Computed values

MACE-MPA-0 (machine-learned potential) gives Ag₂ClI (R3̄m) a cell volume per atom of 25.6 Å^3/atom.